DFT results

r2SCAN with HSE06 band edges gives interstitial Sb in Ga2SbP (space group I-42d) (in the growth that favours it most) (remark: further charges may be stable) a formation energy at the VBM for charge state +1 of 3.01 eV, a formation energy at the VBM for charge state 0 of 3.73 eV and a formation energy at the VBM for charge state -1 of 4.33 eV.
r2SCAN+rVV10 with HSE06 band edges gives molybdenum substituting for vanadium in α-V2O5 (space group Pmmn) (growth conditions giving the lowest defect formation energy) (remark: further charges may be stable) a formation energy at the VBM for charge state +1 of -2.25 eV and a formation energy at the VBM for charge state 0 of 0.47 eV.
r2SCAN+rVV10 predicts that the barium gold tin antimonide BaAu4SnSb2 (space group P4/mmm) has a magnitude of CQ(Au) of 169 MHz and a highest nuclear quadrupole resonance frequency of gold of 95.4 MHz.
r2SCAN predicts that the silver manganese chloride Ag6MnCl12 (space group R-3) has a TC of 214 K, a magnetic transition temperature (MFA) of 274 K and an asymptotic Curie temperature of 274 K.
r2SCAN+rVV10 shifted to the HSE06 gap predicts that the mercury tantalum iodide HgTaI6 (space group C2/m) has an α_dir(589 nm) of 16 per μm.
r2SCAN gives the strontium lanthanum carbide SrLa2C (space group P-3m1) an electric field gradient Vzz at Sr of -4.35 ×10²¹ V/m², a magnitude of CQ(Sr) of 32.1 MHz, a highest nuclear quadrupole resonance frequency of strontium of 5.34 MHz and an electric field gradient Vzz at La of -4.18 ×10²¹ V/m².
r2SCAN + SOC predicts that Ba3 In2 O5 Te1 (space group P4/mmm) (remark: The undoped crystal's own electrons and holes change the coefficient by 10 μV/K or more up to 10¹⁹ per cm³ at 300 K, up to 10²⁰ at 600 K and up to 10²⁰ at 900 K, and the second set's often at heavier doping and lower temperature too. Those values, of which some even have their sign reversed, hang on the gap, and on giving electrons and holes the same relaxation time. r2SCAN usually makes a gap too narrow. HSE06 gives these bands a gap of 0.42 eV) has a Sa (undoped, 300 K) of -9 uV/K.
HSE06 predicts that the fluorine-vacancy pair (F_O–V_Al) in rhombohedral LaAlO3 (space group R-3c) (remark: the host may rearrange around F_O–v_Al(+1); the host may rearrange around F_O–v_Al(0); a level of F_O–v_Al may be missing) has a metastable trap level Et − Ev (1+/0) of 1.09 eV and a metastable trap depth Ec − Et (1+/0) of 4.37 eV.
r2SCAN + SOC predicts that Ti5FeRh6 intermetallic (space group Immm) has a MAE/V of 0.12 MJ/m³ and a MAE of 0.12 meV per magnetic atom.
r2SCAN with HSE06 band edges gives iron substituting for tellurium in Ag1 As1 O6 Te1 (space group P-31c) (host decomposition products as atomic reservoirs) (remark: further charges may be stable) a midgap formation energy of 1.58 eV.
r2SCAN predicts that TiTaPdAu (space group P4mm) has an electric field gradient Vzz at Au of -20.3 ×10²¹ V/m², a ηQ(Au) of 0.00, a magnitude of CQ(Au) of 269 MHz and a highest nuclear quadrupole resonance frequency of gold of 134 MHz.
r2SCAN + SOC gives MnPt12In3 (space group P4/mmm) a MAE/V of -0.85 MJ/m³ and a MAE of -1.4 meV per magnetic atom.
r2SCAN+rVV10 gives V(110) on HfC(110) (rock salt structure) an ideal work of separation of 5.04 J/m^2, a metal–substrate work of adhesion Wa (not exceeding 2σ_metal) of 5.04 J/m^2 and an equilibrium contact angle of 44 °.
r2SCAN predicts that ScNi4Sb (space group F-43m) has a lowest-energy plasmon of 14.91 eV.
r2SCAN predicts that the lithium copper vanadium oxide LiCuVO4 (space group Imma) (T = 300 K) has a median lifetime of heat-carrying phonons along the direction of lowest thermal conductivity of 4.1 ps.
r2SCAN+rVV10 shifted to the HSE06 gap gives the rubidium vanadium sulfide RbVS2 (space group C2/c) an α_dir(589 nm) of 19 per μm.
r2SCAN gives SrNiIr2Ga4 (space group R-3m) an electric field gradient Vzz at Ir of 1.84 ×10²¹ V/m², a ηQ(Ir) of 0.00, a magnitude of CQ(Ir) of 36.4 MHz and a highest nuclear quadrupole resonance frequency of iridium of 18.2 MHz.
r2SCAN predicts that MoCrNiRu intermetallic (space group Pmmm) has an asymptotic Curie temperature of 482 K, a speed of the fastest magnons of 32 km/s and a smallest spin wave velocity of 16 km/s.
HSE06 + SOC gives conduction-band electrons in As4 Cd2 Si1 Sn1 (space group I-42m) a Seebeck coefficient at 900 K and a carrier concentration of 1e+18 cm⁻³ of -108 uV/K, a Seebeck coefficient at 900 K and a carrier concentration of 1e+19 cm⁻³ of -167 uV/K and a Seebeck coefficient at 900 K and a carrier concentration of 1e+20 cm⁻³ of -132 uV/K.
r2SCAN gives the 193Ir nuclear gamma resonance (NGR) spectrum of titanium iridium selenide Ti3IrSe6 (space group R-3) an Ir quadrupole splitting of -0.05 mm/s, an electric field gradient Vzz at Ir of -0.30 ×10²¹ V/m² and a ηQ(Ir) of 0.00.
r2SCAN predicts that Ga2 Ir1 Ni2 Pt1 Ti2 (space group Pm) has a ρλ product along the least favorable axis of 26.0 ×10⁻¹⁶ Ω m² and a degree of spin polarization of the current of -2 %.
r2SCAN + SOC predicts that the chromium nickel germanide CrNi14Ge (space group P4/mmm) has a MAE of 0.0084 meV per magnetic atom and a magnetic anisotropy field HK of 0.75 T.
r2SCAN shifted to the HSE06 gap predicts that the calcium cobalt nitride CaCoN3 (space group C2/m) has an α_dir(589 nm) of 8.0 per μm.
HSE06 + SOC gives electrons in Sr5P3F (space group P63/mcm) a Seebeck coefficient at room temperature and a carrier concentration of 1e+18 cm⁻³ of -598 uV/K, a Seebeck coefficient at room temperature and a carrier concentration of 1e+19 cm⁻³ of -400 uV/K, a Seebeck coefficient at room temperature and a carrier concentration of 1e+20 cm⁻³ of -208 uV/K and a Seebeck coefficient at room temperature and a carrier concentration of 1e+21 cm⁻³ of -47 uV/K.